{"compound": "TaVWRu", "space_group": "P4mm", "system": "uniaxial strain ∥ [110]: -4.5%, transverse dimensions constant", "method": "DFT (PBEsol)", "electronic density of states near the Fermi level (within about 0.2 eV) [states/eV per atom]": 0.497, "average band velocity magnitude at EF [10⁵ m/s]": 3.662, "E_strain [meV/atom]": 41.72, "stress along the uniaxial loading direction (positive for tension) [GPa]": -20.72}
{"compound": "white tin (Sn)", "system": "(100) biaxial strain, ε∥ = +1.6%, ε⊥ = 0", "method": "WC+SOC", "electronic density of states near the Fermi level (within about 0.2 eV) [states/eV per atom]": 0.507, "average band velocity magnitude at EF [10⁵ m/s]": 11.87}